Calculated properties

We ran LAK + defect scattering theory on interstitial C (C_{i}) in intermetallic Al2Lu (Fd-3m) (remark: not checked against measurements) and found that its dρ_0/dc (c → 0) is 22.2 μΩ cm per at.%.

We ran r2SCAN-D4//ωB97X-D3(BJ) on the gas-phase dissociative ionization e⁻ + ZnEt2(PMe3) → ZnEt(PMe3)⁺ + C2H5 + 2 e⁻ (remark: not checked against measurements) and found that its thermochemical threshold Eth(0 K) is 7.01 eV.

When the gas-phase dipolar dissociation e⁻ + [LiBr]2 → LiBr⁺ + LiBr⁻ + e⁻ is calculated with B2GP-PLYP-D3(BJ)//ωB97X-D3(BJ) (remark: not checked against measurements), the thermochemical threshold Eth(0 K) is 10.43 eV.

We ran r2SCAN with semicore states on an O atom (bonded to 3 In at 2.08 to 2.22 Å) in a-In2O3 (defect-free, melt-quenched sample 3) (remark: such values missed their lab check; a learned potential made the glass) and found that its ¹⁷O quadrupolar coupling constant C_Q is 5.41 MHz.

When the gas-phase reaction SiFI3 → SiFI + I2 is calculated with ωB97M-V//PBE0-D3(BJ) (remark: this method missed its lab check on main-group barriers; spin-contaminated), the Eyring activation enthalpy at 298 K (single step) is 311.8 kJ mol⁻¹.

When wurtzite GaN with 16.7% B on the cation sublattice ((0001) layer under equibiaxial strain of +2%, one Ga40B8N48 special quasi-random cell, domain-wall-free polarity inversion through the h-BN-like layered structure) is calculated with DFT-r2SCAN, the spontaneous polarization Ps (half the switched charge along c) is 137.5 μC/cm2.

We ran TASK on r2SCAN+rVV10 geometries on a zero-bias junction of FE Hf0.5Zr0.5O2(001) (Pca2_1) with N-terminated MoN(0001) on both sides (8 cation layers, ordered cation arrangement, NiAs-type MoN pseudomorphic to the film, single ferroelectric domain, abrupt junctions, P relative to centrosymmetric cubic fluorite) (remark: the same calculation in HSE06 missed its lab check; the electrode is strained by up to 8.1%; an electrode reconstructed) and found that its Schottky barrier for electrons ΦBn (P away from the contact) is 3.06 eV, its EC − EF at the interface that the polarisation points towards is 3.49 eV, its Φp (P pointing away from the interface) is 2.30 eV and its hole Schottky barrier height with polarization pointing toward the interface is 1.87 eV.

When the gas-phase dissociation MoF4(NH2)⁺ → MoF4 + NH2⁺ is calculated with ωB97M-V//ωB97X-D3(BJ) (remark: not checked against measurements), the D(0 K) is 4.46 eV.